According to PBEsol, orthorhombic TiMoPt2Al4 (Pmmm, #47) has an electronic density of states near the Fermi level (within about 0.2 eV) of 0.716 states/eV per atom, a Voigt–Reuss–Hill shear modulus of 57.03 GPa, a Young's modulus E in the Hill approximation of 153.9 GPa, a Poisson's ratio (Voigt–Reuss–Hill average) of 0.350, a longitudinal wave velocity of the polycrystalline aggregate of 5.234 km/s and a vt (polycrystal) of 2.515 km/s.
According to HSE06, trigonal YTi2N3 (P-3m1, #164) (cell parameters taken from YHf2N3) has an electronic density of states near the Fermi level (within about 0.2 eV) of 0.315 states/eV per atom.
At the HSE06 level, tetragonal BaCu2InSn (I-4m2, #119) shows an electronic density of states near the Fermi level (within about 0.2 eV) of 0.476 states/eV per atom.
According to LDA, rhombohedral CrSnS2 (R-3m, #166) (remark: not the ground state) has an electronic density of states near the Fermi level (within about 0.2 eV) of 0.492 states/eV per atom, an average Fermi velocity of 4.157 10⁵ m/s, a spin polarisation near the Fermi level of 71.15 % and a maximum local spin moment of 2.755 μ_B.
At the LDA level, rhombohedral Pt2Au3 (R-3m, #166) ((0001) plane strained biaxially by +1%) shows an electronic density of states near the Fermi level (within about 0.2 eV) of 0.483 states/eV per atom.
According to PBEsol, hexagonal La2AgCd3 (P-6m2, #187) (cell parameters taken from La2AgIn3) has an electronic density of states near the Fermi level (within about 0.2 eV) of 1.063 states/eV per atom, a ħω_p (directional average) of 3.355 eV, a ħω_p,ab of 3.241 eV, a ρ0λ averaged over transport directions of 15.90 10⁻¹⁶ Ω m² and a product of resistivity and electron mean free path in the ab plane of 17.47 10⁻¹⁶ Ω m².
At the PBEsol level, cubic TiFe2Ga (Fm-3m, #225) shows an electronic density of states near the Fermi level (within about 0.2 eV) of 0.882 states/eV per atom, an average Fermi velocity of 1.973 10⁵ m/s, a spin polarisation near the Fermi level of -78.33 % and a maximum local spin moment of 0.564 μ_B.
At the PBEsol level, YAsTe (P4/nmm) (on the lattice of ScAsTe) shows an electronic density of states near the Fermi level (within about 0.2 eV) of 0.320 states/eV per atom.
According to r²SCAN, AuGeBi (P3m1) has an electronic density of states near the Fermi level (within about 0.2 eV) of 0.447 states/eV per atom, an average Fermi velocity of 11.35 10⁵ m/s, a Voigt–Reuss–Hill shear modulus of 7.86 GPa, a Young's modulus E in the Hill approximation of 22.29 GPa, an elastic stiffness c11 of 60.87 GPa and an elastic stiffness c12 of 35.22 GPa.
According to MS2, cubic MgLa2Al (Fm-3m, #225) has an electronic density of states near the Fermi level (within about 0.2 eV) of 0.788 states/eV per atom and an average Fermi velocity of 2.601 10⁵ m/s.
At the r²SCAN level, monoclinic ordered Ge0.875Sn0.125 (Cm, #8) shows an electronic density of states near the Fermi level (within about 0.2 eV) of 0.011 states/eV per atom.
At the PBEsol level, hexagonal Ti3Co2In3 (P-62m, #189) shows an electronic density of states near the Fermi level (within about 0.2 eV) of 0.559 states/eV per atom, a Voigt–Reuss–Hill shear modulus of 69.88 GPa, a Young's modulus E in the Hill approximation of 179.0 GPa, an elastic stiffness c11 of 236.9 GPa, an elastic stiffness c12 of 100.8 GPa and an elastic stiffness c13 of 86.14 GPa.
According to WC, Ca2PdAu (Fm-3m) (-0.5% biaxial strain in the (110) plane) has an electronic density of states near the Fermi level (within about 0.2 eV) of 0.466 states/eV per atom and an average Fermi velocity of 6.853 10⁵ m/s.
At the LDA level, TiW2NbC2 (Pm) (on the lattice of TiTa2NbC2) shows an electronic density of states near the Fermi level (within about 0.2 eV) of 0.389 states/eV per atom.
According to LDA, orthorhombic Cu2GeSe3 (Imm2, #44) ((010) plane strained biaxially by -1%) has an electronic density of states near the Fermi level (within about 0.2 eV) of 0.139 states/eV per atom.
At the SCAN level, YCu3Ga2 (Cmmm) (on the lattice of YCu3Al2) shows an electronic density of states near the Fermi level (within about 0.2 eV) of 0.334 states/eV per atom.
At the PBEsol level, cubic Ti3W5 (Im-3m, #229) shows an electronic density of states near the Fermi level (within about 0.2 eV) of 1.252 states/eV per atom, a Voigt–Reuss–Hill shear modulus of 64.39 GPa, a Young's modulus E in the Hill approximation of 176.9 GPa, an elastic stiffness c11 of 321.9 GPa, an elastic stiffness c12 of 189.8 GPa and an elastic stiffness c44 of 63.31 GPa.
According to LAK, InAl2NSb2 (Imm2) has an electronic density of states near the Fermi level (within about 0.2 eV) of 0.037 states/eV per atom.
At the rev-vdW-DF2 level, Y2PtSi (Amm2) shows an electronic density of states near the Fermi level (within about 0.2 eV) of 0.612 states/eV per atom and an average Fermi velocity of 3.201 10⁵ m/s.
According to AM05, tetragonal ordered HgS0.8Se0.2 (I4/mmm, #139) has an electronic density of states near the Fermi level (within about 0.2 eV) of 0.449 states/eV per atom.
At the WC level, tetragonal ZrV2N (P4/nmm, #129) (cell parameters taken from ZrTa2N) shows an electronic density of states near the Fermi level (within about 0.2 eV) of 1.000 states/eV per atom.
According to r²SCAN, tetragonal MgPt2In (I4/mmm, #139) ((001) plane strained biaxially by -3%) has an electronic density of states near the Fermi level (within about 0.2 eV) of 0.203 states/eV per atom, an average Fermi velocity of 12.05 10⁵ m/s, a total energy per atom referenced to zero strain of 22.86 meV atom⁻¹ and an average in-plane normal stress (+ tensile, − compressive) of -7.950 GPa.
At the HSE06 level, hexagonal TiAlSi (P-62m, #189) shows an electronic density of states near the Fermi level (within about 0.2 eV) of 0.615 states/eV per atom.
According to PBEsol, tetragonal ScPt2Cu (I4/mmm, #139) has an electronic density of states near the Fermi level (within about 0.2 eV) of 0.343 states/eV per atom, an average Fermi velocity of 6.160 10⁵ m/s, a Voigt–Reuss–Hill shear modulus of 76.26 GPa, a Young's modulus E in the Hill approximation of 201.6 GPa, an elastic stiffness c11 of 257.5 GPa and an elastic stiffness c12 of 151.7 GPa.